DFT results

Formula & Space group & Case & Theory & Total energy with respect to the P-4m2-ordered phase [meV atom⁻¹] \\
\hline
Al2AsSb & P-4m2 & P222 order & SevenNet-0 (machine-learned potential) & 0.000 \\